Calculated properties

fluorite-type AuIn2 (J ⟂ [1-10] within the (110) surface plane, single crystal, Fuchs-Sondheimer-type diffuse surfaces with p = 0) was studied in r2SCAN + a Boltzmann size-effect model (remark: not checked against measurements; its bulk resistivity comes from a calculation that missed its lab check), where its resistivity of a 5 nm wide square wire at 295 K equals 27.2 micro-ohm cm, its resistivity of a 10 nm wide square wire at 295 K equals 17.7 micro-ohm cm and its resistivity of a 20 nm wide square wire at 295 K equals 12.7 micro-ohm cm.